crystal & symmetry & case & method & remark & result \\
\hline
Cu2Mn & I4/mmm, tetragonal & - & r²SCAN & - & magnetization M 1.32 Bohr magnetons per atom \\
MoAl2InO6 & P-3m1, trigonal & - & r²SCAN & - & maximum local moment m_max 1.68 μ_B; magnetization 0.00 T; energy by which FM order is favored over the best competing order -157.5 meV per magnetic atom \\
GaNiMn & I4mm, tetragonal & - & r²SCAN & - & magnetization M 1.45 Bohr magnetons per atom \\
Ca2C2O6 & C2/m, monoclinic & - & an optimally tuned hybrid (PBE-based) & - & excess of the minimum direct energy gap over Eg as predicted by the optimally tuned hybrid 0.23 eV; SR exact-exchange weight from optimal tuning 40.0 %; spread of the WF selected for tuning 1.99 Å² \\
BiLiSe2 & R-3m, rhombohedral & - & r2SCAN+rVV10 & - & magnetization M 0.00 Bohr magnetons per atom \\
Mo2WN & C2/m, monoclinic & - & r²SCAN & - & average volume per atom 12.9 Å³ per atom \\
MgHfO3 & R-3 & - & r²SCAN & - & incompressibility 161 GPa \\
Co4Fe2K3As6 & C2/m, monoclinic & - & r²SCAN & - & magnetization M 0.00 Bohr magnetons per atom \\
ordered InTe0.5Se2.5 & P1, triclinic & - & r2SCAN+rVV10 & - & crystallographic density Dx 5.49 g/cm3; ΔE vs. competing phases 24 meV per atom; cohesive energy 3.07 eV per atom \\
PbZr2O2 & I4/mmm & (103) surface & r²SCAN & - & specific surface energy 0.95 J/m^2 \\
Pd5V & P4/nmm, tetragonal & double counting: fixed, bands: pbesol, kelvin: 600 & PBEsol+DMFT at 600 K with a fixed double counting & - & share of the density of states projected onto magnetic ions at the poorer gap edge in dynamical mean-field theory (0 if there is no gap or a wide band sets it) 0.00 % \\
FeMnNiZnSm2Ba2O10 & P-4m2, tetragonal & - & r2SCANh & - & formation energy from the elements -2.65 eV per atom \\
Ag2GaAlTe4 & I-4 & - & r²SCAN & - & magnetization M 0.00 Bohr magnetons per atom \\
Mg15CaSi8 & F-43m, cubic & - & HSE06 & - & computed bandgap 0.68 eV \\
KMn4GaSe2 & P4/mmm & - & r²SCAN & - & formation energy from the elements -0.67 eV per atom \\
SiB2O5 & P2_12_12_1, orthorhombic & - & r²SCAN & - & crystallographic density Dx 2.78 g/cm3; ΔE vs. competing phases 82 meV per atom; cohesive energy 6.51 eV per atom \\
ZnCo2Ti & I4/mmm, tetragonal & - & r²SCAN & - & crystallographic density Dx 7.86 g/cm3; cohesive energy 4.19 eV per atom; total density of states (TDOS) at EF 0.445 per eV per atom \\
rubidium auride & Cmcm, orthorhombic & (131) face & r²SCAN & - & specific surface energy 0.25 J/m^2 \\
OsSb2O7 & C2/c, monoclinic & - & r2SCAN+rVV10 & - & crystallographic density Dx 8.10 g/cm3; ΔE vs. competing phases 4 meV per atom; cohesive energy 4.80 eV per atom \\
Y2CaBa2C3 & P-1, triclinic & - & r²SCAN & - & maximum local moment m_max 0.05 μ_B; magnetization 0.00 T; magnitude of the spin polarisation P at the Fermi energy 0.00 % \\
Mo2CaO4 & I-4m2, tetragonal & - & HSE06 & - & average volume per atom 12.0 Å³ per atom \\
V3O4 & Fdd2, orthorhombic & - & r2SCANh & - & formation energy from the elements -2.74 eV per atom \\
Li2VO2F & Cmcm & - & r2SCAN+U & - & average volume per atom 8.6 Å³ per atom \\
Ni3LaSb2O12 & P-3, trigonal & - & r²SCAN & - & average volume per atom 11.4 Å³ per atom \\
In2Sb2S & R-3m, rhombohedral & (11-26) face & r2SCAN+rVV10 & perhaps lowered by a distortion & specific surface energy 0.26 J/m^2 \\
CoBiSrSbO6 & Pbca, orthorhombic & - & r2SCAN+U & - & magnetization M 0.00 Bohr magnetons per atom \\
RaNaP & P6_3/mmc, hexagonal & - & r²SCAN & - & average volume per atom 30.7 Å³ per atom \\
ScZr3N5 & P-1 & - & r²SCAN & - & computed bandgap 1.22 eV \\
CrMgF6 & R-3, rhombohedral & - & r2SCAN+U & - & shear modulus μ 36 GPa; E 76 GPa \\
IrZrYO6 & P2_1/c, monoclinic & - & r²SCAN & - & magnetization 0.00 T; energy by which FM order is favored over the best competing order -42 meV per magnetic atom \\
Al2Co & Fm-3m, cubic & - & r²SCAN & - & shear modulus μ 55 GPa; E 145 GPa \\
ZrNbWN5 & P21/c & - & r²SCAN & - & average volume per atom 13.2 Å³ per atom \\